DFT results

c-boron nitride, S-vacancy pair (SN–VB), charge +1, spin 1/2, about Cs symmetry, nucleus: B with 4 N at 1.55 to 1.58 Å, 1.55 Å from the atom with the most spin, mean of 2 alike | HSE (remark: may be spin-contaminated; in a test radical the isotropic part was over 25% off the all-electron value) | boron-11 hyperfine tensor eigenvalue closest to zero: -10.9 MHz | intermediate-magnitude principal value of A(¹¹B): -18.0 MHz | principal ¹¹B hyperfine coupling constant with the largest absolute value: -20.4 MHz | core-polarization correction to the ¹¹B Fermi-contact hyperfine coupling: 1.48 MHz
4H-silicon carbide (P63mc), B-F pair (B_C–F_i), 4H polytype, charge -1, spin 1/2, on the quasi-cubic site of C, about Cs symmetry, nucleus: B with 4 Si at 1.91 to 2.03 Å and 1 F at 2.14 Å, part of the defect and with the most spin | HSE (remark: this charge is never the stable one; in a test radical the isotropic part was over 25% off the all-electron value) | boron-11 hyperfine tensor eigenvalue closest to zero: -1.10 MHz | intermediate-magnitude principal value of A(¹¹B): -2.77 MHz | principal ¹¹B hyperfine coupling constant with the largest absolute value: 88.4 MHz | core-polarization correction to the ¹¹B Fermi-contact hyperfine coupling: -39.8 MHz